Calculated properties

compound, symmetry, case, functional, remark, net moment lost on adding one H atom [μB]
Ru2Ni8PrLa, "C222, #21", H at an interstitial site, r2SCAN, 4f moments left out, 0.62
RuNi4Pr, "Cmmm, #65", H at an interstitial site, r2SCAN, 4f moments left out, 0.41